BHCl2 on Ru(0001) / RPBE//rev-vdW-DF2 (remark: the same calculation in rev-vdW-DF2 missed its lab check on binding energies) / harmonic free energy of adsorption at 10 Pa (200 °C): 0.21 eV / harmonic free energy of adsorption at 10 Pa (300 °C): 0.47 eV / harmonic free energy of adsorption at 10 Pa (400 °C): 0.73 eV
Si3H8 adsorbed on the Si-terminated NiSi2(111) surface / optB88-vdW//rev-vdW-DF2 (remark: the same calculation in rev-vdW-DF2 missed its lab check on binding energies) / harmonic free energy of adsorption at 10 Pa (200 °C): 0.60 eV / harmonic free energy of adsorption at 10 Pa (300 °C): 0.85 eV / harmonic free energy of adsorption at 10 Pa (400 °C): 1.09 eV
AlI adsorbed on Mo(111) / RPBE//rev-vdW-DF2 (remark: the same calculation in rev-vdW-DF2 missed its lab check on binding energies) / harmonic free energy of adsorption at 10 Pa (200 °C): -2.05 eV / harmonic free energy of adsorption at 10 Pa (300 °C): -1.80 eV / harmonic free energy of adsorption at 10 Pa (400 °C): -1.55 eV
CpH adsorbed on Mo/Si-terminated tetragonal MoSi2(110) / rev-vdW-DF2 (remark: this method missed its lab check on binding energies) / harmonic free energy of adsorption at 10 Pa (200 °C): -0.37 eV / harmonic free energy of adsorption at 10 Pa (300 °C): -0.08 eV / harmonic free energy of adsorption at 10 Pa (400 °C): 0.21 eV
SiI4 adsorbed on the Si-terminated C54 TiSi2(111) surface / rev-vdW-DF2 (remark: this method missed its lab check on binding energies) / harmonic free energy of adsorption at 10 Pa (200 °C): 0.53 eV / harmonic free energy of adsorption at 10 Pa (300 °C): 0.79 eV / harmonic free energy of adsorption at 10 Pa (400 °C): 1.05 eV
HCl adsorbed on the Al-terminated Al3Ta(110) surface / r2SCAN+rVV10//rev-vdW-DF2 (remark: the same calculation in rev-vdW-DF2 missed its lab check on binding energies) / harmonic free energy of adsorption at 10 Pa (200 °C): 0.67 eV / harmonic free energy of adsorption at 10 Pa (300 °C): 0.86 eV / harmonic free energy of adsorption at 10 Pa (400 °C): 1.05 eV
AlClF2 on the mixed aluminum/cobalt-terminated CoAl (110) surface / rev-vdW-DF2 (remark: this method missed its lab check on binding energies) / harmonic free energy of adsorption at 10 Pa (200 °C): -0.71 eV / harmonic free energy of adsorption at 10 Pa (300 °C): -0.45 eV / harmonic free energy of adsorption at 10 Pa (400 °C): -0.19 eV
CH3CH2CH2CH3 adsorbed on Al-terminated Al3Ti(110) / optB88-vdW//rev-vdW-DF2 (remark: the same calculation in rev-vdW-DF2 missed its lab check on binding energies) / harmonic free energy of adsorption at 10 Pa (200 °C): 0.68 eV / harmonic free energy of adsorption at 10 Pa (300 °C): 0.91 eV / harmonic free energy of adsorption at 10 Pa (400 °C): 1.12 eV
CF4 adsorbed on Rh(211) / optB88-vdW//rev-vdW-DF2 (remark: the same calculation in rev-vdW-DF2 missed its lab check on binding energies) / harmonic free energy of adsorption at 10 Pa (200 °C): 0.79 eV / harmonic free energy of adsorption at 10 Pa (300 °C): 0.99 eV / harmonic free energy of adsorption at 10 Pa (400 °C): 1.19 eV
SiClI3 adsorbed on the Si-terminated Mo3Si(110) surface / r2SCAN+rVV10//rev-vdW-DF2 (remark: the same calculation in rev-vdW-DF2 missed its lab check on binding energies; some starts fell apart, so it may be short-lived) / harmonic free energy of adsorption at 10 Pa (200 °C): -0.98 eV / harmonic free energy of adsorption at 10 Pa (300 °C): -0.70 eV / harmonic free energy of adsorption at 10 Pa (400 °C): -0.44 eV
AlF3 adsorbed on W(110) / rev-vdW-DF2 (remark: this method missed its lab check on binding energies) / harmonic free energy of adsorption at 10 Pa (200 °C): -0.72 eV / harmonic free energy of adsorption at 10 Pa (300 °C): -0.47 eV / harmonic free energy of adsorption at 10 Pa (400 °C): -0.23 eV
AlH2I on Cu(111) / rev-vdW-DF2 (remark: this method missed its lab check on binding energies) / harmonic free energy of adsorption at 10 Pa (200 °C): -0.70 eV / harmonic free energy of adsorption at 10 Pa (300 °C): -0.44 eV / harmonic free energy of adsorption at 10 Pa (400 °C): -0.19 eV
NiCp2 adsorbed on Ni/Si-terminated NiSi(010) (axes b < a < c) / RPBE//rev-vdW-DF2 (remark: the same calculation in rev-vdW-DF2 missed its lab check on binding energies) / harmonic free energy of adsorption at 10 Pa (200 °C): 0.58 eV / harmonic free energy of adsorption at 10 Pa (300 °C): 0.88 eV / harmonic free energy of adsorption at 10 Pa (400 °C): 1.18 eV